{"compound": "Cd2GaAsS2", "space_group": "Cmc21", "system": "bands: hse06, direction: fastest, kelvin: 300, field: 100, length: 50", "method": "ensemble Monte Carlo (on r2SCAN's valleys corrected by HSE06)", "maximum of the electron velocity–field curve [10⁷ cm/s]": 2.05, "applied field needed to bring electrons to 90% of their highest drift velocity [kV/cm]": 20, "electron peak-velocity field [kV/cm]": 26, "electron drift velocity reduction from E_peak to 2E_peak [%]": 34, "electron drift velocity under an applied field of 100 kV/cm [10⁷ cm/s]": 0.88, "average energy per electron in an electric field of 100 kV/cm [eV]": 0.910}
{"compound": "BaGe2As2", "space_group": "P42mc", "system": "temperature: 300, bands: hse06, carriers: holes, doping: 19", "method": "r2SCAN's bands fitted to HSE06's (with spin-orbit coupling)", "band gap used in the calculation (HSE06 with spin-orbit coupling) [eV]": 0.70}
{"compound": "tetragonal AsKTi", "space_group": "P4/nmm", "method": "r2SCAN+rVV10", "remark": "the magnetic order is undecided", "magnetic moment per atom [μ_B/atom]": 0.65}
{"compound": "monoclinic Cs3K2P3Sn", "space_group": "P21/c", "method": "r2SCAN+rVV10", "shear modulus G [GPa]": 13, "modulus of elasticity [GPa]": 33}